Simulation summary

Within HISS, Si substituted for the threefold-coordinated Al of a dangling bond backed by three N, near the interface of Si₃N₄ with the polar faces of Al₀.₂₅Ga₀.₇₅N (0.7 Å inside Al₀.₂₅Ga₀.₇₅N from interface 1, where its (0001) metal face meets Si₃N₄) (remark: one site in one model; the defect moves or rebonds away from this site; the same calculation in HSE06 missed its lab check) is found to have a transition level above valence band of Al0.25Ga0.75N (+2/+1) of 2.67 eV.